1. HCOOH* on Rh(111) at an acac precoverage of 1.3 nm⁻², 1.57 nm² cell, acac: acetylacetonate: rev-vdW-DF2 net Bader charge on the adsorbate -0.03 e, work function change on adsorption -0.13 eV, highest harmonic wavenumber of the adsorbate 2925 cm-1
2. SiH3SiH2(ads) on Mo3Si(110) (Si-term., 3.7 PF3/nm² preadsorbed), A = 1.35 nm²: rev-vdW-DF2 (remark: the layer rearranges into a higher form than its reference, and a lower one may exist) net Bader charge on the adsorbate -0.26 e, work function change on adsorption -0.26 eV, highest harmonic wavenumber of the adsorbate 2155 cm-1
3. Ru(acac)2(CO)2 adsorbed on Ru(0001) precovered with 13.2 Al per nm², 1.59 nm² cell, acac: acetylacetonate: rev-vdW-DF2 (remark: the surface itself rearranges; the search may have missed a lower arrangement of the layer) net Bader charge on the adsorbate -4.93 e, work function change on adsorption -0.46 eV
4. atomic H adsorbed on Ru/Si-terminated CsCl-type RuSi(110) precovered with 14.4 Si per nm², A = 0.97 nm²: rev-vdW-DF2 (remark: the surface itself rearranges) net Bader charge on the adsorbate -0.63 e, work function change on adsorption 0.13 eV, highest harmonic wavenumber of the adsorbate 2023 cm-1
5. CO adsorbate on a tetragonal WSi2(112) slab with Si termination and a pre-existing O adlayer of 12.9 atoms nm⁻², A = 1.24 nm²: rev-vdW-DF2 (remark: the surface itself rearranges; may include a further rebuilding of the surface) net Bader charge on the adsorbate -0.60 e, work function change on adsorption 0.22 eV, highest harmonic wavenumber of the adsorbate 1819 cm-1
6. CH2CCHC adsorbed on N-precovered Ir(111) with 3.9 N atoms per nm², A = 1.03 nm²: rev-vdW-DF2 net Bader charge on the adsorbate -0.49 e, work function change on adsorption -0.57 eV, highest harmonic wavenumber of the adsorbate 3056 cm-1
7. SiH3CH3 adsorbed on Si-terminated CoSi2(111) precovered with 2.7 Me-amd per nm², 1.49 nm² cell, Me-amd: N,N'-dimethylacetamidinate: rev-vdW-DF2 (remark: the layer rearranges into a lower form than its reference; the layer has a lower arrangement that the search missed) net Bader charge on the adsorbate -0.03 e, work function change on adsorption 0.16 eV, highest harmonic wavenumber of the adsorbate 3012 cm-1
8. CF2(ads) on clean Nb(110), coverage 0.81 × 10¹⁴ cm⁻², molecular state: r²SCAN+rVV10 (remark: at best metastable, as a reacted form is lower in r2SCAN+rVV10) net Bader charge on the adsorbate -1.08 e, work function change on adsorption 0.02 eV
9. AlH(CH3)2 on Al/Sc-terminated Al3Sc(111) with 8.6 preadsorbed CH3 per nm², A = 1.16 nm²: rev-vdW-DF2 net Bader charge on the adsorbate -0.01 e, work function change on adsorption 0.35 eV, highest harmonic wavenumber of the adsorbate 2994 cm-1
10. Al(C2H5)3F on the Al/Ru-terminated (110) surface of RuAl: rev-vdW-DF2 (remark: a bond is so stretched that an adsorbate may be little more than its pieces; some starts fell apart, so it may be short-lived) net Bader charge on the adsorbate -0.07 e, work function change on adsorption (one adsorbate per 1.01 nm²) -0.27 eV, highest harmonic wavenumber of the adsorbate 3005 cm-1
11. CoCl adsorbed on (100)-oriented, Co/Si-terminated CoSi after prior adsorption of 8.5 Cl atoms per nm², A = 1.17 nm²: rev-vdW-DF2 (remark: the surface itself rearranges; the layer rearranges into a higher form than its reference, and a lower one may exist; an adsorbed state may be short-lived) net Bader charge on the adsorbate -0.33 e, work function change on adsorption 0.37 eV, highest harmonic wavenumber of the adsorbate 397 cm-1
12. H2O2 adsorbed on bare Cu(100), coverage 0.99 per nm², intact: r²SCAN+rVV10 (remark: at best metastable, as a reacted form is lower in r2SCAN+rVV10) net Bader charge on the adsorbate -0.06 e, work function change on adsorption -0.52 eV
13. MoO2I2 on the (321) surface of molybdenum precovered with 7.2 CO species per nm², A = 1.11 nm²: rev-vdW-DF2 (remark: the layer rearranges into a higher form than its reference, and a lower one may exist; it may split as it lands) net Bader charge on the adsorbate -1.79 e, work function change on adsorption -0.11 eV, highest harmonic wavenumber of the adsorbate 539 cm-1
14. NiCp(NO) adsorbed on Al/Ni-terminated NiAl(110) precovered with 3.0 (Cp) per nm², A = 1.64 nm²: rev-vdW-DF2 net Bader charge on the adsorbate -1.74 e, work function change on adsorption 0.10 eV, highest harmonic wavenumber of the adsorbate 3183 cm-1
15. Zr(MeCp)2(CH3) adsorbed on Al-terminated D023-ZrAl3(110): rev-vdW-DF2 (remark: some starts fell apart, so it may be short-lived) net Bader charge on the adsorbate -0.17 e, work function change on adsorption (one adsorbate per 2.45 nm²) -0.65 eV, highest harmonic wavenumber of the adsorbate 3152 cm-1
16. Ti(CH3)2Cp2 adsorbed on Si-terminated C54-TiSi2(111) precovered with 2.8 (Cp) per nm², A = 1.82 nm²: rev-vdW-DF2 net Bader charge on the adsorbate -0.05 e, work function change on adsorption -0.26 eV, highest harmonic wavenumber of the adsorbate 3160 cm-1
17. NH2 on an initially clean (110) surface of GaSb, coverage 0.63 × 10¹⁴ cm⁻², molecular state: r²SCAN+rVV10 net Bader charge on the adsorbate -0.53 e, vacuum level shift on adsorption -0.10 eV, magnitude of the adsorbate's Hirshfeld spin moment 0.04 μB
18. Hf(MeCp)2(CH3) adsorbed on Hf/N-terminated HfN(100): rev-vdW-DF2 net Bader charge on the adsorbate -0.32 e, work function change on adsorption (one adsorbate per 1.54 nm²) -0.39 eV, highest harmonic wavenumber of the adsorbate 3184 cm-1
19. cyclo[CCH2CHCHCHCH2CH2CH] on Al/Cu-terminated (101)-oriented theta-CuAl2: rev-vdW-DF2 net Bader charge on the adsorbate -1.38 e, work function change on adsorption (one adsorbate per 1.41 nm²) -0.49 eV, highest harmonic wavenumber of the adsorbate 3020 cm-1
20. adsorbed Si2H6 on the Ni-terminated δ-phase Ni2Si(100) slab (lattice parameters b < a < c) with a preadsorbed CO coverage of 5.7 nm⁻², A = 1.05 nm²: rev-vdW-DF2 (remark: an adsorbate has partly split; it may split as it lands) net Bader charge on the adsorbate 0.35 e, work function change on adsorption -0.06 eV, highest harmonic wavenumber of the adsorbate 2143 cm-1
21. SiClOCH3 adsorbed on Si-terminated ZrSi2(021) (c < a < b): rev-vdW-DF2 net Bader charge on the adsorbate -0.14 e, work function change on adsorption (one adsorbate per 0.92 nm²) -0.24 eV, highest harmonic wavenumber of the adsorbate 3021 cm-1
22. tmm adsorbed on Al/Cu-terminated η2-CuAl(001) (axes b < c < a), tmm: trimethylenemethane: rev-vdW-DF2 net Bader charge on the adsorbate -1.45 e, work function change on adsorption (one adsorbate per 1.23 nm²) -0.16 eV, highest harmonic wavenumber of the adsorbate 3054 cm-1